DFT results

Calculations on a surface Ru atom (bonded to O and 9 Ru, and to N of the adsorbate; 0.9 Å below the adsorbate-free surface's top heavy atom; one of 2 alike) beside the adsorbed product of the step Ti(NMe2)4 → Ti(NMe2)3* + NMe2* on Ru(0001), with a quarter layer of O in hcp hollows (2×2) (coverage 0.99 per nm²) with r²SCAN ΔSCF on r²SCAN+rVV10 geometries (remark: its lab check passed, but had no case like this; the product may have lower forms) yield a Ru 3d5/2 BE (vs. EF, one-point calibration to experiment) of 280.17 eV, a Ru 3d5/2 core-level shift with respect to the substrate line of 0.17 eV, an initial-state term of ΔEB(Ru 3d5/2) relative to the substrate line of 0.16 eV and a Ru 3d5/2 core-level shift from the substrate line (final-state part only) of 0.01 eV.